compound & symmetry & case & theory & result \\
\hline
CsTl(SO4)2 & P-3 & - & r²SCAN & energy spacing of the two uppermost valence bands 0.00 eV \\
BaGaGdO7Zn3 & P6_3mc & - & r²SCAN & Zn 3d orbital occupancy per atom 9.9; zinc 3d band centre (filled states only, valence band top at zero) -4.46 eV; Ga 4s orbital occupancy per atom 0.5; gallium 4s band centre (filled states only, valence band top at zero) -5.82 eV; Ga 4p orbital occupancy per atom 0.8; gallium 4p band centre (filled states only, valence band top at zero) -3.81 eV \\
La2Ru2In & Immm & - & r²SCAN & mean Bader atomic volume of lanthanum 22.7 Å3; mean Bader atomic volume of ruthenium 24.5 Å3; mean Bader atomic volume of indium 24.1 Å3 \\
SrMgSbI & R-3m & - & r2SCAN+rVV10 & mean Bader atomic volume of strontium 20.7 Å3; mean Bader atomic volume of magnesium 7.7 Å3; mean Bader atomic volume of antimony 57.1 Å3; mean Bader atomic volume of iodine 55.9 Å3 \\
PtRuV2 & Cmmm & - & r²SCAN & rigidity modulus 122 GPa; Young's modulus 314 GPa; Poisson's ratio σ 0.29; D_calc 12 g/cm^3; bulk modulus 244 GPa; universal anisotropy index A^U 0.50 \\
CsNa2Se4V & I-42m & - & r2SCAN+rVV10 & average QTAIM charge of Cs 0.78 e; average QTAIM charge of Na 0.86 e; average QTAIM charge of V 1.49 e; average QTAIM charge of Se -0.99 e \\
CuF6Mo & P-1 & - & r2SCAN+U & copper site moment -0.75 Bohr magnetons; molybdenum site moment 1.06 Bohr magnetons \\
B3Fe4 & C2/c & - & r²SCAN & volume dependence of the magnetic moment, ∂ln m/∂ln V 1.28; bulk modulus 218 GPa \\
Pt7Sn3 & C2/m & - & r²SCAN & Pt–Sn nearest-neighbor distance 2.70 angstrom; shortest Pt–Pt distance 2.77 angstrom \\
strontium metaphosphate & C2/c & - & r²SCAN & P 3p orbital occupancy per atom 1.1; phosphorus 3p band centre (filled states only, valence band top at zero) -5.23 eV; O 2p orbital occupancy per atom 5.0; oxygen 2p band centre (filled states only, valence band top at zero) -2.46 eV \\
O12Se2TlV3 & P6_3 & - & r2SCAN+rVV10 & mean Bader atomic volume of thallium 30.4 Å3; mean Bader atomic volume of vanadium 6.4 Å3; mean Bader atomic volume of selenium 15.1 Å3; mean Bader atomic volume of oxygen 13.6 Å3 \\
BaS3Sn2 & P2_1/m & 119Sn Mössbauer parameters & r2SCAN+rVV10 & mean IS (vs. CaSnO3 or SnO2) 3.07 mm/s \\